[transition-state theory with Eckart tunneling on ωB97M-V//ωB97X-D3(BJ)] the gas-phase abstraction MoH2(EtCp)2 + OH → MoH2(cyclo[C(CH2CH2)CHCHCHCH])(EtCp) + H2O (remark: not checked against measurements): base-10 logarithm of the high-pressure-limit probability of reaction per collision at 100 °C = -4.1, base-10 logarithm of the high-pressure-limit probability of reaction per collision at 200 °C = -4.0, base-10 logarithm of the high-pressure-limit probability of reaction per collision at 300 °C = -3.9, base-10 logarithm of the high-pressure-limit probability of reaction per collision at 400 °C = -3.8
[transition-state theory with Eckart tunneling on ωB97M-V//ωB97X-D3(BJ)] Co(PF₃)₄ + H₂ abstraction channel of the gas-phase H + CoH(PF₃)₄ reaction (remark: not checked against measurements; in ωB97M-V at 300 °C it's limited by collisions, so only an upper bound; part of the path wasn't followed, so the barrier may be higher; overstated, as the saddle lies below the reactants): base-10 logarithm of the high-pressure-limit probability of reaction per collision at 100 °C = 0.0, base-10 logarithm of the high-pressure-limit probability of reaction per collision at 200 °C = 0.0, base-10 logarithm of the high-pressure-limit probability of reaction per collision at 300 °C = 0.0, base-10 logarithm of the high-pressure-limit probability of reaction per collision at 400 °C = 0.0
[transition-state theory with Eckart tunneling on ωB97M-V//ωB97X-D3(BJ)] gas-phase conversion of IrF₆ to Ir(OOH)F₅ via protonolysis by H₂O₂ with release of HF (remark: this method missed its lab check on rates; needs a change of spin, so may be far slower; overstated, as the saddle lies below the reactants; strong spin-orbit coupling is left out): log10 of the fraction of collisions that lead to reaction at 100 °C, quartet path, high-pressure limit = -1.9, log10 of the fraction of collisions that lead to reaction at 200 °C, quartet path, high-pressure limit = -2.2, log10 of the fraction of collisions that lead to reaction at 300 °C, quartet path, high-pressure limit = -2.3, log10 of the fraction of collisions that lead to reaction at 400 °C, quartet path, high-pressure limit = -2.3
[transition-state theory with Eckart tunneling on ωB97M-V//ωB97X-D3(BJ)] reaction of CoCl₂ with SiHCl₃ to form Co(SiCl₃)Cl and HCl in the gas phase (remark: not checked against measurements): base-10 logarithm of the high-pressure-limit probability of reaction per collision at 100 °C = -22.4, base-10 logarithm of the high-pressure-limit probability of reaction per collision at 200 °C = -18.4, base-10 logarithm of the high-pressure-limit probability of reaction per collision at 300 °C = -15.8, base-10 logarithm of the high-pressure-limit probability of reaction per collision at 400 °C = -14.0
[transition-state theory with Eckart tunneling on ωB97M-V//ωB97X-D3(BJ)] reaction of WOF₄ with Si₂Cl₆ to form WO(SiCl₃)F₃ and SiCl₃F in the gas phase (remark: not checked against measurements): base-10 logarithm of the high-pressure-limit probability of reaction per collision at 100 °C = -28.8, base-10 logarithm of the high-pressure-limit probability of reaction per collision at 200 °C = -24.0, base-10 logarithm of the high-pressure-limit probability of reaction per collision at 300 °C = -20.8, base-10 logarithm of the high-pressure-limit probability of reaction per collision at 400 °C = -18.6
[transition-state theory with Eckart tunneling on ωB97M-V//ωB97X-D3(BJ)] gas-phase reaction Rh(Me-amd)(CO)₂ + CH₃CH₂I → Rh(Me-amd)(C₂H₅)I(CO)₂, Me-amd: N,N'-dimethylacetamidinate (remark: this method missed its lab check on rates; may be far slower at low pressure; backside and radical paths weren't searched): base-10 logarithm of the high-pressure-limit probability of reaction per collision at 100 °C = -29.0, base-10 logarithm of the high-pressure-limit probability of reaction per collision at 200 °C = -24.1, base-10 logarithm of the high-pressure-limit probability of reaction per collision at 300 °C = -21.0, base-10 logarithm of the high-pressure-limit probability of reaction per collision at 400 °C = -18.7